Calculated properties

Crystal  Space group  Case  Theory  Remark  Result
wurtzite Al$_{0.67}$Sc$_{0.33}$N alloyed with La at 8.33% of the cation sites  -  (0001) film, ε$_{xx}$ = ε$_{yy}$ = -3%, single SQS cell (Al$_{28}$Sc$_{16}$La$_{4}$N$_{48}$)  DFT-LDA  not checked against measurements  low-frequency dielectric constant for E ⊥ c, clamped cell 11.93; static dielectric constant along c at fixed strain 14.71
NiSi(111) surface reaction SiHN(C(CH$_{3}$)(NCH(CH$_{3}$)$_{2}$))(CH(CH$_{3}$)$_{2}$) → SiN(C(CH$_{3}$)(NCH(CH$_{3}$)$_{2}$))(CH(CH$_{3}$)$_{2}$) + H (Ni/Si termination, all species adsorbed)  -  -  r2SCAN+rVV10//rev-vdW-DF2  not checked against measurements; the surface itself rearranges  energy of reaction with all species adsorbed separately -0.88 eV
the gas-phase dissociative ionization e⁻ + tBuBr → CH3CBrCH3⁺ + CH3 + 2 e⁻  -  parent molecule: tert-butyl bromide  r2SCAN-D4//ωB97X-D3(BJ)  -  thermodynamic threshold energy at 0 K 10.52 eV
bare Mo(110) surface  -  Cl atom (in Cl2Mo; bonded to Mo, and to Mo of the surface) of the adsorbed product of the step MoCl3* → MoCl2* + Cl* (earlier: MoCl5 dissociates at its bond to Cl, then the fragment gives Cl to the face), coverage 0.89 × 10¹⁴ cm⁻²  r2SCAN+rVV10  the product may have lower forms  Cl–Mo bond length 2.40 Å; distance from adsorbate Cl to the bonded surface Mo atom 2.57 Å; Δz above the uppermost heavy atom of the adsorbate-free surface 2.6 Å
amorphous SiO2 with 4.1 OH per nm²  -  reaction O-H* + TaCl5 → O-TaCl4* + HCl at a full inhibitor layer of (dimethylamino)trimethylsilane (bound by SiMe3(NMe2) + H* → SiC3H9* + C2H7N; 2.8 per nm²), 1.45 nm² cell, gas at 10 Pa  transition-state theory on r2SCAN+rVV10  not checked against measurements; one patch of a glass that a learned potential made; the slab has a lower form; with estimated vibrations  log10(A / s⁻¹) for the reaction from the adsorbed state at 400 °C 14.4; decadic logarithm of the rate coefficient in s⁻¹ for reaction out of the adsorbed state at 400 °C -0.9
wurtzite GaN alloyed with Y at 8.33% of the cation sites  -  single-domain (0001) epitaxial film, 0% biaxial strain, alloy modeled by one Ga$_{44}$Y$_{4}$N$_{48}$ SQS  r2SCAN+rVV10  -  electronic (clamped-ion) part of the piezoelectric coefficient e33 -0.87 C/m2; relaxed-ion minus clamped-ion piezoelectric constant e33 1.99 C/m2; clamped-ion elastic stiffness C33 424 GPa
reaction TaF$_{5}$(AsH$_{3}$)(g) + e⁻ → TaF$_{5}$⁺(g) + AsH$_{3}$(g) + 2e⁻  -  -  PBE0-D3(BJ)//ωB97X-D3(BJ)  not checked against measurements  thermodynamic threshold energy at 0 K 13.71 eV
diffusion of the Al vacancy in bulk CoAl  -  -  r2SCAN meta-GGA  this method missed its lab check; the host has moments that may be an artifact; not relaxed in its magnetic state; a lower path may exist  migration energy 3.09 eV
SrPt$_{2}$As$_{2}$  #129  structure optimized with r2SCAN  PBEsol + Boltzmann transport with a constant mean free path  the same calculation in r2SCAN missed its lab check; so anisotropic that a polycrystal's value can lie far from the mean  low-field Hall coefficient R$_{0}$ for H ∥ a at T = 295 K 4.65 ×10⁻¹⁰ m³/C; ordinary weak-field Hall coefficient at 295 K with the field along the c axis (negative for electron-like carriers) -1.54 ×10⁻¹⁰ m³/C; direction-averaged ordinary low-field Hall coefficient R$_{H}$ at 295 K (negative for electrons) 2.59 ×10⁻¹⁰ m³/C
transition state 3 for aqueous-phase rupture of the Si–N bond by OH⁻ in a Si(NHSiH$_{3}$)$_{2}$(OH)-NHSiH$_{3}$ cluster representing silicon nitride  -  3 further explicit waters, etchant at 1 mol/L, associative path; at this point: Si-N breaks  ωB97M-V/SMD//B3LYP-D4  -  WBI(Si–N_leaving) 0.25; partial charge on the central Si from IAO population analysis 1.77 e; IAO atomic charge on the departing N atom -0.98 e
ordered In$_{0.125}$Al$_{0.875}$N  #8  Ga atom occupying an In lattice site, chemically ordered alloy  HSE06 hybrid DFT  -  nearest-neighbour Ga–N distance, charge state 0 1.93 Å; displacement of Ga from the lattice site in charge state 0 0.01 Å
AuAl$_{2}$  #225  C in an interstitial position, energetically preferred site, C with 4 Al and 1 Au neighbors, CH$_{4}$ as the C source, H$_{2}$ released  r2SCAN meta-GGA  not checked against measurements  dissolution energy neglecting zero-point vibrations 4.51 eV; dissolution energy including zero-point vibrational energy 3.94 eV
Ni(111) under 1.5% of biaxial tension  -  -  r2SCAN+rVV10  -  work function 4.9 eV
amorphous oxide of Ga and Zn in the atomic ratio 2:1  -  O atom (bonded to 2 Ga and 1 Zn; 2.97 Å from the defect) at an O vacancy holding one H (charge +1; as H on metal; the missing O was bonded to 3 Ga; nearest metals Ga at 1.8 Å, Ga at 2.0 Å, Ga at 2.3 Å, Zn at 3.2 Å and Ga at 3.3 Å)  r2SCAN meta-GGA  such values missed their lab check; a learned potential made the glass  oxygen-17 quadrupolar coupling C_Q 5.92 MHz; electric field gradient asymmetry parameter 0.55
6-atom Pt nucleus on a Cu(111) substrate  -  lowest-energy structure found, unreacted with the surface  DFT (PBEsol)  the same calculation in r2SCAN+rVV10 missed its lab check; a larger cell may hold a lower, longer shape  energy released per atom when isolated adatoms aggregate into the cluster (positive if exothermic) 0.79 eV; binding energy of one atom to the rest of the adsorbed cluster, relative to an isolated adatom (positive if bound) 1.50 eV; formation energy per atom with respect to bulk metal 0.70 eV; E$_{frag}$ (4 + 2 atoms, fragments adsorbed) 2.09 eV; E$_{frag}$ (3 + 3 atoms, fragments adsorbed) 1.81 eV
CH$_{3}$OH on the Si-terminated (111) surface of CoSi$_{2}$  -  -  rev-vdW-DF2  -  ΔE$_{ZPE}$,ads 0.05 eV; net Bader charge of the adsorbate -0.04 e; work function change upon adsorption at one adsorbate per 1.12 nm² -0.95 eV; top harmonic vibrational frequency of the adsorbed species 3457 1/cm